First-principles data

| Crystal | Case | Theory | Remark | Result |
|---|---|---|---|---|
| pristine Ir(111) | Cl atom (bonded to W) of intact adsorbed WOCl4, adsorbed at a surface density of 0.98 × 10¹⁴ per cm² | PBEsol ΔSCF on r²SCAN+rVV10 geometries | not checked against measurements; partly dissociated, with a bond stretched by over 18%; at best metastable, as a reacted form is lower; a charge-transfer final state, so the main line may lie higher | ΔBE(Cl 2p3/2) vs. Cl bonded to W in WOCl4(g) (adsorbate-free surface work function Φ added) -2.23 eV |
| bare α-Al2O3(0001) | reaction SiH4 → SiH3* + H* (dissociative adsorption), 1.37 nm² cell | r²SCAN+rVV10 | - | zero-point energy correction to the adsorption energy before reaction 0.07 eV |
| amorphous-phase GeO2 | reaction Ge-O + NH3 → Ge-NH2 + H-O of one molecule with one Ge-O bond, at the saddle point, site: 1.76 Å Ge–O bond selected for low product energy, Ge coordinated by 4 O, leaving O by 2 Ge, angle to the bond 142° | r²SCAN+rVV10 | a learned potential made the glass | Bader charge on Ge at the site of attack 2.44 e; q_Bader(leaving O) -1.25 e; Bader effective charge of the N atom originating from the molecule -1.38 e; atoms-in-molecules (AIM) net charge of the transferred hydrogen 0.56 e |
| C_O point defect close to the interface of amorphous Al2O3 on amorphous In3GaZn2O8 | in the amorphous Al2O3, 0.3 Å away from interface 1 | TASK | one site in one model; one charge is only metastable; includes a wider rearrangement of the stack; the same calculation in HSE06 missed its lab check | Fermi level above the amorphous In3GaZn2O8 VBM at which charge states +4 and +3 have equal formation energy 3.33 eV; Fermi level above the amorphous In3GaZn2O8 VBM at which charge states +2 and +1 have equal formation energy 2.92 eV |